First-principles data

Calculations on a Si atom (in a molecule with no bond to the surface; bonded to O and 3 C) of intact adsorbed SiMe3(OMe) on α-cristobalite SiO₂(101) slab with single (Q3) silanols at a coverage of 4.9 nm⁻² (surface coverage 0.61 nm⁻²) with r2SCAN ΔSCF on r2SCAN+rVV10 geometries (remark: not checked against measurements) yield a core-level Si 2p3/2 binding-energy shift (relative to Si bonded to O and 3 C in gaseous SiMe3(OMe)) of 0.18 eV, an initial-state part of the Si 2p3/2 shift (relative to Si bonded to O and 3 C in gaseous SiMe3(OMe)) of 0.81 eV and a final-state (screening) part of the Si 2p3/2 shift (relative to Si bonded to O and 3 C in gaseous SiMe3(OMe)) of -0.63 eV.